First-principles data

reaction MoO2Cl2(g) + 3/2 N2H4(g) → Mo(s) + 3/2 N2(g) + 2 HCl(g) + 2 H2O(g) | optB88-vdW//rev-vdW-DF2 (remark: this method missed its lab check, putting depositions too far uphill) | electronic reaction energy: 0.34 eV | reaction free energy with each gas at 1 bar (200 °C): -1.95 eV | reaction free energy with each gas at 1 bar (300 °C): -2.35 eV | reaction free energy with each gas at 1 bar (400 °C): -2.76 eV
amorphous InGaZnO4 with a low mass density of 4.75 g cm⁻³, In atom (neighbours O at 2.07, 2.09, 2.09, 2.11 and 2.26 Å; nearest metal Ga at 3.34 Å; 2.65 Å from the defect) at interstitial H (charge +1; as a hydroxyl; nearest metals In at 2.5 Å, In at 2.5 Å, Zn at 2.6 Å, In at 2.7 Å and In at 2.7 Å) | r²SCAN ΔSCF (remark: not checked against measurements; a learned potential made the glass; without the cell's charged background, about 0.2 eV higher per unit of positive charge) | core-level In 3d binding-energy shift (relative to its element's mean in the defect-free film): 0.20 eV
silicon-I, substitutional N adjacent to substitutional Sn, 0 charge state, S = 1/2, near-C3v symmetry | hybrid DFT (HSE06) | net spin on all the N atoms: 0.12 electrons | net spin on all the Si atoms: 0.52 electrons | net spin on all the Sn atoms: 0.36 electrons
a single Ir adatom at a close-packed step of Ir(100) | transition-state theory on PBEsol with r²SCAN+rVV10's prefactor (remark: the same calculation in r2SCAN+rVV10 missed its lab check on barriers) | rate per path of descending the step by a hop (25 °C): 2.4e-14 s⁻¹ | rate per path of descending the step by a hop (100 °C): 4e-09 s⁻¹ | rate per path of descending the step by a hop (250 °C): 0.0035 s⁻¹ | rate per path of descending the step by a hop (400 °C): 7.0 s⁻¹
clean Cu(111), reaction C6H6 → C6H5* + H* (by C-H scission), surface cell area 0.88 nm² | RPBE//r²SCAN+rVV10 (remark: not checked against measurements) | reaction energy (from the separated reactants to the adsorbed products): 1.63 eV
bixbyite indium oxide, O-site F | DD-RSH-CAM + a hydrogenic model with r²SCAN's band mass (remark: the host's gap may be too wide; this method missed its lab check) | transition level above valence band (+1/0): 3.65 eV | transition level below conduction band (+1/0): 0.03 eV
the gas-phase dissociative ionization e⁻ + LaCl2(NHMe) → LaCl2⁺ + NHMe + 2 e⁻ | PBE0-D3(BJ)//ωB97X-D3(BJ) (remark: not checked against measurements) | thermochemical threshold energy at 0 K: 9.73 eV
Os(OH)4 → Os(OH)3 + OH (gas phase) | B2GP-PLYP-D3(BJ)//ωB97X-D3(BJ) (remark: not checked against measurements; a ground state's spin is unsure) | bond dissociation energy at 0 K: 3.13 eV